Task: estimate the HSE06 result for neutral boron in an interstitial position in Co$_8$Ge$_3$Si$_5$ (R3) (pure-element reservoirs, 64-atom supercell) (remark: doubtful: it includes the strain energy of another functional's geometry).
Answer: ΔE$_f$ 2.5 eV

Task: estimate the r2SCAN result for Cu substituting for Ni in Mo2RuNi (P4/mmm) (1 in 8).
Answer: average DOS within approximately ±0.4 eV of the Fermi level 0.639 states/eV per atom

Q: What does r2SCAN give for Mo$_3$MnGa$_2$C$_2$ (P3m1)?
A: The formation energy per atom is -0.2 eV/atom.

Task: estimate the PBEsol result for a chlorine-for-fluorine substitution (site 2 of 2) in Sr$_2$ZnTe$_2$F$_2$ (P-4m2) (1 of 8 replaced).
Answer: substitution energy 2.8 eV